r²SCAN+rVV10 predicts that 4H-Au (space group P63/mmc) has a mean surface energy of the equilibrium shape of 1.29 J/m², a flatness of the equilibrium shape of 1, an elongation of the equilibrium shape of 1.01, a sphericity of the equilibrium shape of 0.95 and a formation energy of a 5 nm particle of 0.176 eV per atom. Measurements on Au (Fm-3m) find a mean surface energy of 1.4 J/m² (solid-vapor).
r2SCAN gives trigonal Hf9Al2Hg2N6 (space group P-3m1) a mean surface energy of the equilibrium shape of 1.42 J/m², a share of the equilibrium shape on its main form of face of 42 %, a flatness of the equilibrium shape of 1.71, an elongation of the equilibrium shape of 1, a sphericity of the equilibrium shape of 0.86 and a formation energy of a 5 nm particle of -1.124 eV per atom.
r2SCAN predicts that Ta2As (space group P4/nmm) has a mean surface energy of the equilibrium shape of 0.47 J/m², a share of the equilibrium shape on its main form of face of 80 %, a flatness of the equilibrium shape of 8.53, an elongation of the equilibrium shape of 1 and a sphericity of the equilibrium shape of 0.48.
r2SCAN gives ScPSe (space group Pnma) a mean surface energy of the equilibrium shape of 0.32 J/m², a share of the equilibrium shape on its main form of face of 65 %, a flatness of the equilibrium shape of 4.2, an elongation of the equilibrium shape of 1.02, a sphericity of the equilibrium shape of 0.65 and a formation energy of a 5 nm particle of -1.343 eV per atom.
r2SCAN gives tetragonal CoFe4Sb4 (space group I4/m) a mean surface energy of the equilibrium shape of 0.49 J/m², a share of the equilibrium shape on its main form of face of 77 %, a flatness of the equilibrium shape of 1, an elongation of the equilibrium shape of 2.75, a sphericity of the equilibrium shape of 0.78 and a formation energy of a 5 nm particle of 0.166 eV per atom.
r²SCAN+rVV10 gives TlGd4Al3Ta2O16 (space group P21/c) a mean surface energy of the equilibrium shape of 0.75 J/m², a share of the equilibrium shape on its main form of face of 70 %, a flatness of the equilibrium shape of 4.33, an elongation of the equilibrium shape of 1.01, a sphericity of the equilibrium shape of 0.64 and a formation energy of a 5 nm particle of -3.284 eV per atom.
PBEsol gives CoPt2 (space group P63mc) a mean surface energy of the equilibrium shape of 1.78 J/m², a share of the equilibrium shape on its main form of face of 38 %, a flatness of the equilibrium shape of 1.47, an elongation of the equilibrium shape of 1, a sphericity of the equilibrium shape of 0.88 and a formation energy of a 5 nm particle of 0.175 eV per atom.
r2SCAN gives Gd2Zr2O7 (space group Fd-3m) (remark: with most of the surface rearranged) a mean surface energy of the equilibrium shape of 1.23 J/m², a share of the equilibrium shape on its main form of face of 100 %, a flatness of the equilibrium shape of 1, an elongation of the equilibrium shape of 1, a sphericity of the equilibrium shape of 0.93 and a formation energy of a 5 nm particle of -3.613 eV per atom.
r²SCAN+rVV10 gives tetragonal Ca5Te3 (space group I4/mmm) a mean surface energy of the equilibrium shape of 0.42 J/m², a share of the equilibrium shape on its main form of face of 62 %, a flatness of the equilibrium shape of 1.21, an elongation of the equilibrium shape of 1 and a formation energy of a 5 nm particle of -1.212 eV per atom.
r²SCAN+rVV10 predicts that CsNaSe (space group P4/nmm) has a mean surface energy of the equilibrium shape of 0.32 J/m², a share of the equilibrium shape on its main form of face of 41 %, a flatness of the equilibrium shape of 1.81, an elongation of the equilibrium shape of 1, a sphericity of the equilibrium shape of 0.88 and a formation energy of a 5 nm particle of -1.249 eV per atom.
PBEsol predicts that tetragonal SnIrTi2 (space group I4/mmm) has a mean surface energy of the equilibrium shape of 1.27 J/m², a share of the equilibrium shape on its main form of face of 43 %, a flatness of the equilibrium shape of 1.84, an elongation of the equilibrium shape of 1, a sphericity of the equilibrium shape of 0.87 and a formation energy of a 5 nm particle of -0.377 eV per atom.
r2SCAN gives tetragonal MgHo2CaSe4 (space group I4/mmm) (face: (0 0 1)) a mean surface energy of the equilibrium shape of 0.54 J/m², a flatness of the equilibrium shape of 1, an elongation of the equilibrium shape of 1.08, a sphericity of the equilibrium shape of 0.84, a formation energy of a 5 nm particle of -1.769 eV per atom and a share of the equilibrium shape on {001} of 31 %.
r²SCAN+rVV10 gives orthorhombic Sc20CsS22 (space group Pmm2) a mean surface energy of the equilibrium shape of 0.55 J/m², a share of the equilibrium shape on its main form of face of 63 %, a flatness of the equilibrium shape of 3.13, an elongation of the equilibrium shape of 1, a sphericity of the equilibrium shape of 0.70 and a formation energy of a 5 nm particle of -2.002 eV per atom.
r2SCAN gives BaIr2B2 (space group I4/mmm) (face: (0 0 1)) a mean surface energy of the equilibrium shape of 1.32 J/m², a share of the equilibrium shape on its main form of face of 29 %, a flatness of the equilibrium shape of 1.65, an elongation of the equilibrium shape of 1, a sphericity of the equilibrium shape of 0.91 and a formation energy of a 5 nm particle of -0.412 eV per atom.
r2SCAN gives Zr8Pb3C7 (space group P-3m1) a mean surface energy of the equilibrium shape of 0.72 J/m², a share of the equilibrium shape on its main form of face of 76 %, a flatness of the equilibrium shape of 5.93, an elongation of the equilibrium shape of 1 and a formation energy of a 5 nm particle of -0.664 eV per atom.
r²SCAN+rVV10 predicts that cubic zinc indium sulfide has a mean surface energy of the equilibrium shape of 0.67 J/m², a flatness of the equilibrium shape of 1, an elongation of the equilibrium shape of 1, a sphericity of the equilibrium shape of 0.98 and a formation energy of a 5 nm particle of -0.729 eV per atom.
r2SCAN predicts that cubic Sn2Mn6C (space group Fm-3m) (face: (1 0 0)) has a mean surface energy of the equilibrium shape of 1.08 J/m², a flatness of the equilibrium shape of 1, an elongation of the equilibrium shape of 1, a formation energy of a 5 nm particle of 0.053 eV per atom and a share of the equilibrium shape on {100} of 4 %.
r²SCAN+U predicts that potassium β-ferrite (Fe11KO17) has a mean surface energy of the equilibrium shape of 1.09 J/m², a flatness of the equilibrium shape of 1.04, an elongation of the equilibrium shape of 1 and a formation energy of a 5 nm particle of -1.588 eV per atom.
r²SCAN+rVV10 predicts that orthorhombic Ta4Se9 (space group Cmcm) has a mean surface energy of the equilibrium shape of 0.37 J/m², a share of the equilibrium shape on its main form of face of 43 %, a flatness of the equilibrium shape of 2.01, an elongation of the equilibrium shape of 1.7, a sphericity of the equilibrium shape of 0.79 and a formation energy of a 5 nm particle of -0.767 eV per atom.
r2SCAN predicts that monoclinic V13S24 (space group C2/m) has a mean surface energy of the equilibrium shape of 0.14 J/m², a share of the equilibrium shape on its main form of face of 60 %, a flatness of the equilibrium shape of 2.48, an elongation of the equilibrium shape of 1.47 and a formation energy of a 5 nm particle of -1.022 eV per atom.
r²SCAN+rVV10 gives trigonal BaSe3S4 (space group P3) a mean surface energy of the equilibrium shape of 0.20 J/m², a flatness of the equilibrium shape of 1 and a formation energy of a 5 nm particle of -0.540 eV per atom.
r²SCAN+rVV10 predicts that orthorhombic Nb40Cs2Sb11Te4I2 (space group Imm2) has a mean surface energy of the equilibrium shape of 0.35 J/m², a share of the equilibrium shape on its main form of face of 87 %, a flatness of the equilibrium shape of 11.88, an elongation of the equilibrium shape of 1 and a sphericity of the equilibrium shape of 0.40.
r²SCAN+rVV10 gives Cs3B3Te2Se4 (space group C2/c) a mean surface energy of the equilibrium shape of 0.20 J/m², a share of the equilibrium shape on its main form of face of 24 %, a flatness of the equilibrium shape of 1.07, an elongation of the equilibrium shape of 1.05, a sphericity of the equilibrium shape of 0.93 and a formation energy of a 5 nm particle of -0.606 eV per atom.
r²SCAN+rVV10 predicts that orthorhombic ordered W0.5Mo0.5Te2 (space group Pmn21) has a mean surface energy of the equilibrium shape of 0.37 J/m², a share of the equilibrium shape on its main form of face of 63 %, a flatness of the equilibrium shape of 3.69, an elongation of the equilibrium shape of 1.08, a sphericity of the equilibrium shape of 0.70 and a formation energy of a 5 nm particle of -0.099 eV per atom.